First-principles data

Q: What does PBEsol ΔSCF on r2SCAN+rVV10 geometries give for an I atom (in I3Ti; bonded to Ti) of reacted TiI4 (split into I3Ti (on Hf and O) and I (on Hf)) on clean monoclinic HfO2(-111) slab (surface concentration Γ = 0.76 nm⁻²) (remark: not checked against measurements; other products may be lower)?
A: The core-level I 3d5/2 binding-energy shift (relative to I bonded to Ti in gaseous titanium tetraiodide) is -1.97 eV.